{"compound": "monoclinic Ag2In6Sn", "space_group": "C2/m", "method": "r2SCAN", "reflectance (λ = 450 nm) [%]": 78, "reflectance (λ = 550 nm) [%]": 79, "reflectance (λ = 633 nm) [%]": 80, "reflectance (λ = 650 nm) [%]": 80}
{"compound": "orthorhombic Pd4Pt2B", "space_group": "Fddd", "method": "r2SCAN", "reflectance (λ = 450 nm) [%]": 58, "reflectance (λ = 550 nm) [%]": 63, "reflectance (λ = 633 nm) [%]": 66, "reflectance (λ = 650 nm) [%]": 67}
{"compound": "cubic ScPdZnAl", "space_group": "F-43m", "method": "r2SCAN", "reflectance (λ = 450 nm) [%]": 33, "reflectance (λ = 550 nm) [%]": 49, "reflectance (λ = 633 nm) [%]": 63, "reflectance (λ = 650 nm) [%]": 65}
{"compound": "Hg3UF6", "space_group": "P-31m", "method": "r2SCAN+rVV10", "reflectance (λ = 450 nm) [%]": 60, "reflectance (λ = 550 nm) [%]": 63, "reflectance (λ = 633 nm) [%]": 65, "reflectance (λ = 650 nm) [%]": 65}
{"compound": "trigonal LaMgAg2Al2", "space_group": "P-3m1", "method": "r2SCAN", "reflectance (λ = 450 nm) [%]": 54, "reflectance (λ = 550 nm) [%]": 52, "reflectance (λ = 633 nm) [%]": 47, "reflectance (λ = 650 nm) [%]": 47}
{"compound": "tetragonal Sc5AgAl4", "space_group": "P4/mmm", "method": "r2SCAN", "reflectance (λ = 450 nm) [%]": 54, "reflectance (λ = 550 nm) [%]": 58, "reflectance (λ = 633 nm) [%]": 59, "reflectance (λ = 650 nm) [%]": 58}
{"compound": "cubic Hf3NiAl2C", "space_group": "Fd-3m", "method": "r2SCAN", "reflectance (λ = 450 nm) [%]": 50, "reflectance (λ = 550 nm) [%]": 51, "reflectance (λ = 633 nm) [%]": 54, "reflectance (λ = 650 nm) [%]": 56}
{"compound": "FePdAgAu", "space_group": "P4mm", "method": "r2SCAN", "reflectance (λ = 450 nm) [%]": 56, "reflectance (λ = 550 nm) [%]": 61, "reflectance (λ = 633 nm) [%]": 62, "reflectance (λ = 650 nm) [%]": 62}